{"formula": "(110)-oriented aluminum with 8.9 × 10¹⁴ bromine atoms/cm² added to its bare surface", "case": "recoil ejection of Br from the surface, kick along the outward normal to the Br atom, which has 1 Br-Al bond to the surface and is outermost, 0.90 nm² cell at 0 K, one trajectory after a recoil of 2.707 eV, the departing fragment being the kicked atoms with any ligands that hung on them, less any that have broken away", "xc": "r2SCAN molecular dynamics", "greatest force pulling the departing fragment back [eV/Å]": 1.94, "rise of the departing fragment at the greatest force [Å]": 1.93}
{"formula": "H-terminated Si(111) (one H per surface Si) after addition of 2.6 HCl per nm²", "case": "recoil ejection of Si from the surface, kick along the outward normal to the Si atom and not to its ligands, which has 1 Si-Si and 3 Si-Cl bonds to the surface or its ligands and lies 0.82 Å below the highest atom, 1.15 nm² cell at 0 K, one trajectory after a recoil of 4.707 eV, the departing fragment being the kicked atoms with any ligands that hung on them, less any that have broken away", "xc": "r2SCAN molecular dynamics", "greatest force pulling the departing fragment back [eV/Å]": 1.44, "rise of the departing fragment at the greatest force [Å]": 0.09}
{"formula": "fluorinated α-Al2O3(0001), with 15.3 bridging F per nm², then modified (O replaced by 2 F: 0.7 per nm²)", "case": "recoil ejection of AlF from the surface, centre-of-mass kick of 17.78 eV on AlF along the outward normal, anchored by 3 Al-F bonds, Al 1.63 Å under the highest atom, 1.37 nm² cell, 0 K, one trajectory, fragment defined as the kicked atoms plus attached ligands, excluding any that came off", "xc": "r2SCAN molecular dynamics", "greatest force pulling the departing fragment back [eV/Å]": 8.38, "rise of the departing fragment at the greatest force [Å]": 1.03}